Calculated properties

interstitial H near the interface of Al2O3 on As-terminated In0.5Ga0.5As(001), 0.3 Å into the amorphous Al2O3 from interface 2, the lower As-terminated (001) face of In0.5Ga0.5As against Al2O3, bonded to 1 O at charge +1, bonded to 2 Al at charge -1 / r2SCAN (remark: one site in one model; one charge is only metastable; includes a wider rearrangement of the stack; its depth differs with its charge; the same calculation in HSE06 missed its lab check) / transition level above valence band of In0.5Ga0.5As (+1/-1) 0.29 eV